| Compound | System | Method | Remark | Result |
|---|---|---|---|---|
| beta-silicon nitride | magnesium atom occupying a silicon lattice site | DFT (r2SCAN) | the spin is unsure; this charge state isn't settled | on-site magnetic moment of Mg in the 0 charge state, integrated over the PAW sphere -0.01 Bohr magnetons |
| clean Ge(001)-2×1 | reaction AsH3(g) → AsH2* + H* (dissociative adsorption) at the two atoms of one dimer (bare Ge and bare Ge), 2.56 nm² cell | r2SCAN+rVV10 | - | d(As-Ge) of the new bond, product 2.45 Å; d(H-Ge) of the new bond, product 1.54 Å |
| Sc-Mo co-doped m-ZrO₂ (P21/c), 6.25 cat% Sc and 3.12 cat% Mo | fully relaxed Zr₂₉Sc₂MoO₆₄ supercell, one special quasi-random structure | DFT (LDA) | - | average clamped static dielectric constant 20.1; ε_min^S (static, smallest principal value) 16.2; intermediate principal static dielectric constant at constant strain 21.0; largest principal static dielectric constant at fixed strain 23.2 |
| reaction Ti(CH3CH(CH3)O)4* → Ti(CH3CH(CH3)O)3* + CH3CH(CH3)O* on Si-terminated C54-TiSi2(111) precovered with 17.6 Ti per nm² | 1.82 nm² of surface per periodic cell | harmonic transition-state theory on rev-vdW-DF2 | this method missed its lab check on clean surfaces' barriers; an adsorbed state may be short-lived; only an estimate, as no saddle converged; may be too fast, as any rise to the separated fragments isn't counted | 200 °C forward rate constant, log10(k/s⁻¹) 9.7; 300 °C forward rate constant, log10(k/s⁻¹) 10.2; 400 °C forward rate constant, log10(k/s⁻¹) 10.5 |